According to HSE06, a vacancy of O in ZrSiO4 (I41/amd) (charge -1, spin 1/2, about Cs symmetry, nucleus: O with 1 Si at 1.63 Å and 2 Zr at 2.14 to 2.26 Å, 3.98 Å from the atom with the most spin, mean of 2 alike) has a ¹⁷O isotropic hyperfine coupling constant of -5.81 MHz, an axial component of the ¹⁷O hyperfine tensor, (A∥ − A$_{iso}$)/2 of -0.71 MHz, an atomic spin population (Voronoi partitioning) of 0.011 electrons, a PAW-sphere s spin population of the atom of 0.001 electrons and an atomic p spin population ρ$_p$ (PAW sphere) of 0.002 electrons.

According to LAK on r2SCAN geometries, an O atom (bonded to 1 In, 1 Ga and 1 Zn at 1.83 to 2.13 Å) in amorphous phase of In-Ga-Zn-O with 1:3:2 cation stoichiometry (defect-free, quenched sample 7) (remark: such values missed their lab check; a learned potential made the glass) has a ¹⁷O quadrupole coupling C_Q (eQV_zz/h) of 4.34 MHz.

According to r2SCAN on r2SCAN+rVV10 geometries, a surface Ru atom (bonded to 2 H and 9 Ru; level with the adsorbate-free surface's top heavy atom) beside reacted CF (turned into CHF (with H from the slab, on Ru)) on Ru(0001) fully covered with fcc-site H (coverage 0.99 per nm²) (remark: other products may be lower) has a Q$_{Bader}$ of Ru (ground state) of 0.23 e and a Bader charge of Ru with the core hole (hole charge included) of -0.09 e.

According to r2SCAN, AlRu (Pm-3m, cubic) (in uniaxial strain normal to (111), lateral lattice held) (remark: run without spin, though a magnetic state lies lower at the highest stress) has a separation of the ruthenium–aluminum neighbours most extended by the load at 0% applied tensile strain of 2.582 angstrom, a separation of the ruthenium–aluminum neighbours most extended by the load at 1.2% applied tensile strain of 2.613 angstrom, a separation of the ruthenium–aluminum neighbours most extended by the load at 3% applied tensile strain of 2.659 angstrom, a separation of the ruthenium–aluminum neighbours most extended by the load at 6% applied tensile strain of 2.736 angstrom, a separation of the ruthenium–aluminum neighbours most extended by the load at 9% applied tensile strain of 2.814 angstrom and a separation of the ruthenium–aluminum neighbours most extended by the load at 12% applied tensile strain of 2.891 angstrom.

At the DLPNO-CCSD(T)/CBS//B3LYP-D4 plus ωB97M-V/SMD solvation level, the aqueous cleavage of the B-N bond of B(OH)2-NHB(NH2)2 (a cluster model of boron nitride) by acid hydrolysis with H3O⁺ (3 further explicit waters, etchant at 1 mol/L, associative path) (remark: this method missed its lab check; the change with temperature is unreliable) shows a common logarithm of the transition-state theory (TST) rate per bond per second in 1 molar etchant at 80 °C of 5.6 and a common logarithm of the transition-state theory (TST) rate per bond per second in 1 molar etchant at 160 °C of 5.4.

At the transition-state theory on HSE06-D3(BJ)//r2SCAN+rVV10 level, the reaction [C2H3O2]* + Ru(tmm)(CO)3 → [C2H3O2]Ru(tmm)(CO)2* + CO (Ru(tmm)(CO)3 = tricarbonyl(trimethylenemethane)ruthenium) at a full inhibitor layer of acetic acid (bound by AcOH + OH* → C2H3O2* + H2O; 6.7 per nm²) on a-HfO$_2$ with a surface OH coverage of 6.7 per nm² (1.19 nm² cell, gas at 10 Pa) (remark: not checked against measurements; one patch of a glass that a learned potential made; with estimated vibrations) shows an E$_a$,des of the gaseous product at 250 °C (Arrhenius) of 0.20 eV and a log10(k$_{des}$/s⁻¹) of the gaseous product at 250 °C of 12.0.

At the r2SCAN level, a single In interstitial in amorphous sp² BN (mean over cells' lowest sites) (remark: not checked against measurements; the glass is a bond-switching model; charge or spin leaves the guest in some cells; an electronic state is unsure; inside a band) shows a (3+/2+) level relative to the valence band maximum of -1.14 eV.

At the r2SCAN with half a core hole level, an O atom (neighbours Zn at 2.01 Å (which has 4 O), In at 2.15 Å (5 O), In at 2.16 Å (6 O), Zn at 2.18 Å (5 O)) in amorphous phase of In-Ga-Zn-O with 1:1:4 cation stoichiometry (defect-free, quenched sample 2, 1 eV broadening, energy scale calibrated to ZnO's measured peak) (remark: not checked against measurements; a learned potential made the glass) shows an O K-edge XANES peak height (absolute cross section, peak 1 of 3) of 0.86 Mb, an O K-edge XAS intensity at the top of peak 2 of 3 (as a cross section) of 0.93 Mb and an oxygen K-edge X-ray absorption cross section at peak 3 of 3 of 0.81 Mb.